DFT results

According to r2SCAN+rVV10, Pca2₁ ZrO2 with 3.12% Sr on cation sites, compensated by vacancies on 1.56% of O sites ((001) thin film under -3% biaxial strain, one quasirandom Zr31SrO63 supercell) has an effective coordination number of Sr of 6.2, a mean bond length of Sr of 2.424 Å, an effective coordination number of Zr of 6.7, a mean bond length of Zr of 2.120 Å, an effective coordination number of O of 3.4 and a mean bond length of O of 2.120 Å.
At the r2SCAN+rVV10 level, the 4-formula-unit SrTiO3 perovskite supercell with 1 Ba substituted for Sr ((110) film biaxially strained by +2%, Pm structure) (remark: not checked against measurements; for one orientation of the dopants) shows an effective coordination number of Sr of 11.6, a largest displacement of Sr from its ideal site of 0.15 Å, a mean bond length of Ti of 1.950 Å, a shortest bond of Ti of 1.850 Å, an effective coordination number of Ti of 5.4 and a largest displacement of Ti from its ideal site of 0.19 Å.
According to r2SCAN+rVV10, the P21/c monoclinic phase of HfO2 with Sr dopants at 9.38% of cation sites and charge-neutralizing O vacancies at 4.69% of sites (fully relaxed Hf29Sr3O61 supercell, one special quasi-random structure) has an effective coordination number of Sr of 6.4, a mean bond length of Sr of 2.422 Å, an effective coordination number of Hf of 6.4, a mean bond length of Hf of 2.117 Å, an effective coordination number of O of 3.3 and a mean bond length of O of 2.126 Å.
According to r2SCAN+rVV10, the P21/c monoclinic phase of HfO2 with Sr dopants at 3.12% of cation sites and charge-neutralizing O vacancies at 1.56% of sites (-1% biaxial strain relative to the polar phase's (001) plane, lowest-energy orientation for this phase, one Hf31SrO63 SQS cell) has an effective coordination number of Sr of 5.5, a mean bond length of Sr of 2.384 Å, an effective coordination number of Hf of 6.6, a mean bond length of Hf of 2.114 Å, an effective coordination number of O of 3.4 and a mean bond length of O of 2.116 Å.
According to r2SCAN+rVV10, the P21/c monoclinic phase of HfO2 with Sr dopants at 3.12% of cation sites and charge-neutralizing O vacancies at 1.56% of sites (fully relaxed Hf31SrO63 supercell, one special quasi-random structure) has an effective coordination number of Sr of 5.6, a mean bond length of Sr of 2.388 Å, an effective coordination number of Hf of 6.6, a mean bond length of Hf of 2.123 Å, an effective coordination number of O of 3.4 and a mean bond length of O of 2.127 Å.
At the r2SCAN+rVV10 level, the P21/c monoclinic phase of Hf0.5Zr0.5O2 with Sr dopants at 3.12% of cation sites and charge-neutralizing O vacancies at 1.56% of sites (-2% biaxial strain relative to the polar phase's (001) plane, lowest-energy orientation for this phase, one Zr16Hf15SrO63 SQS cell) shows an effective coordination number of Sr of 5.5, a mean bond length of Sr of 2.385 Å, an effective coordination number of Hf of 6.6, a mean bond length of Hf of 2.106 Å, an effective coordination number of Zr of 6.5 and a mean bond length of Zr of 2.120 Å.